Calculated properties

PBEsol run on Al₂In₂As₃P [Amm2, No. 38] finished: lowest optical-branch frequency at the BZ center (negative for an imaginary mode) = 45.60 cm^-1, mean phonon thermal conductivity κph at a temperature of 300 K = 17.21 W/m·K, average lattice thermal conductivity of the isotopically pure crystal at room temperature = 17.25 W/m·K
LDA run on B2 GaCo [Pm3̄m, No. 221], (111)-plane biaxial strain: +2% finished: lowest optical-branch frequency at the BZ center (negative for an imaginary mode) = 221.3 cm^-1
GFN1-xTB (tight binding) run on B₅N₄As [Imm2, No. 44] finished: lowest optical-branch frequency at the BZ center (negative for an imaginary mode) = 218.3 cm^-1
r²SCAN run on WSe3 [Pm-3m], +1.6% biaxial strain in the (001) plane (remark: doubtful) finished: lowest optical-branch frequency at the BZ center (negative for an imaginary mode) = -91.98 cm^-1
r²SCAN run on GaB₂As₃ [P3m1, No. 156] finished: lowest optical-branch frequency at the BZ center (negative for an imaginary mode) = 78.61 cm^-1, mean phonon thermal conductivity κph at a temperature of 300 K = 65.80 W/m·K, lattice thermal conductivity perpendicular to the c axis at room temperature = 79.77 W/m·K, average lattice thermal conductivity of the isotopically pure crystal at room temperature = 67.97 W/m·K
PET-OMat-S+D3(BJ) (machine-learned potential) run on Sb₂Se₂Te [R3m, No. 160], -1% strain applied along the [0001] axis finished: lowest optical-branch frequency at the BZ center (negative for an imaginary mode) = 51.30 cm^-1
HSE06+D3(BJ) run on monoclinic SiAs, under an applied pressure of 6 GPa finished: lowest optical-branch frequency at the BZ center (negative for an imaginary mode) = 68.93 cm^-1
PBEsol run on TeO2 [Fdd2] (remark: doubtful: it relaxed to a cell whose proportions differ from the given one's by over 8%) finished: lowest optical-branch frequency at the BZ center (negative for an imaginary mode) = 139.4 cm^-1
PET-MAD-S 1.6 (machine-learned potential) run on TlCs₃F₄ [R3m, No. 160], (0001)-plane biaxial strain: +1% finished: lowest optical-branch frequency at the BZ center (negative for an imaginary mode) = 24.50 cm^-1
PET-MAD-S 1.6 (machine-learned potential) run on ZnCd₅S₅Se [P3m1, No. 156] finished: lowest optical-branch frequency at the BZ center (negative for an imaginary mode) = 24.50 cm^-1, mean phonon thermal conductivity κph at a temperature of 300 K = 7.826 W/m·K, lattice thermal conductivity perpendicular to the c axis at room temperature = 8.123 W/m·K, lattice thermal conductivity κL along c at room temperature = 7.234 W/m·K, average lattice thermal conductivity of the isotopically pure crystal at room temperature = 8.140 W/m·K
PBEsol run on Al₅Nb [R3̄c, No. 167] finished: lowest optical-branch frequency at the BZ center (negative for an imaginary mode) = 136.1 cm^-1, e-ph resistivity at room temperature (I ∥ ab) = 15.67 uOhm cm, phonon-limited resistivity along the c axis at room temperature = 12.42 uOhm cm, λ = 0.177, electron mean free path λ (300 K) = 17.14 nm
HSE06 run on Mo₃Nb₂ [I4/mmm, No. 139] finished: lowest optical-branch frequency at the BZ center (negative for an imaginary mode) = 107.8 cm^-1
PET-MAD-S 1.6 (machine-learned potential) run on Zr4Nb4SiGe3 [I4mm] finished: lowest optical-branch frequency at the BZ center (negative for an imaginary mode) = 32.08 cm^-1
r²SCAN run on full-Heusler Ru₂TiGe, sheared by +1.8% between the [110] and [001] axes finished: lowest optical-branch frequency at the BZ center (negative for an imaginary mode) = 197.9 cm^-1
HSE06 run on VReP2 [P-3m1] finished: lowest optical-branch frequency at the BZ center (negative for an imaginary mode) = 170.8 cm^-1
r²SCAN run on Ti₂CaSrO₆ [Pmc2₁, No. 26] finished: lowest optical-branch frequency at the BZ center (negative for an imaginary mode) = 65.33 cm^-1, average high-frequency dielectric constant = 5.447, long-wavelength refractive index n∞ averaged over polarisation directions = 2.334
r²SCAN run on MoN₂ [P6₃/mmc, No. 194], -1.2% strain applied along the [112̄0] axis finished: lowest optical-branch frequency at the BZ center (negative for an imaginary mode) = 160.0 cm^-1, mean phonon thermal conductivity κph at a temperature of 300 K = 127.2 W/m·K, lattice thermal conductivity perpendicular to the c axis at room temperature = 124.2 W/m·K, lattice thermal conductivity κL along c at room temperature = 133.3 W/m·K, average lattice thermal conductivity of the isotopically pure crystal at room temperature = 177.9 W/m·K
PET-OMat-S (machine-learned potential) run on Al₂SrC₂ [P3̄m1, No. 164] finished: lowest optical-branch frequency at the BZ center (negative for an imaginary mode) = 138.0 cm^-1
r²SCAN run on Na3CrH6 [R-3] (remark: doubtful) finished: lowest optical-branch frequency at the BZ center (negative for an imaginary mode) = 80.94 cm^-1
HSE06+D3(BJ) run on ScSb₂Se₂S₂Br [C2/m, No. 12], -1% strain applied along the [010] axis finished: lowest optical-branch frequency at the BZ center (negative for an imaginary mode) = 53.79 cm^-1
HSE06 run on GaHg₂AgS₄ [I4̄2m, No. 121], +2% (001) biaxial strain, out-of-plane dimension fixed finished: lowest optical-branch frequency at the BZ center (negative for an imaginary mode) = 28.70 cm^-1
r²SCAN run on Cd₃Mg₂Se₃Te₂ [R3m, No. 160], -1.2% strain applied along the [0001] axis finished: lowest optical-branch frequency at the BZ center (negative for an imaginary mode) = 22.65 cm^-1
r²SCAN run on ZnBeGeSiAs₄ [I4̄, No. 82] finished: lowest optical-branch frequency at the BZ center (negative for an imaginary mode) = 99.58 cm^-1
PET-OMat-S (machine-learned potential) run on MoGeSi [C2/c, No. 15] finished: lowest optical-branch frequency at the BZ center (negative for an imaginary mode) = 120.7 cm^-1